Computed values

Compound & Symmetry & System & Method & Remark & Result \\
\hline
Hg4MnSe4Te & I-4 & - & PET-OMat-S (machine-learned potential) & without LO-TO splitting & highest zone-center phonon frequency 198 cm⁻¹ \\
CdMg₃Zn₄Se₈ & #156 & - & PET-OMAD-S (machine-learned potential) & - & volume 24.4 Å³ per atom \\
Y₂PdZn & #123 & - & HSE06 & - & calculated band gap 0.00 eV \\
AgBC₄PN₃ & #160 & uniaxially strained by -2.4% along [112̄0] & PBEsol & doubtful & hole mass (harmonic mean over directions) 2.064 m_e \\
HgInPSe & R3m & - & PET-OMat-S (machine-learned potential) & - & volume 28.4 Å³ per atom \\
SnPtS₄ & #156 & -3% equibiaxial strain in (0001), other strain components zero & LDA & - & hole mass (harmonic mean over directions) 1.037 m_e \\
MgHgZn₂Te₄ & #160 & - & PBEsol & - & formation energy -0.42 eV per atom \\
Ni₆Cu₅Al & #71 & uniaxially strained by -2% along [010] & PBEsol & - & calculated band gap 0.00 eV \\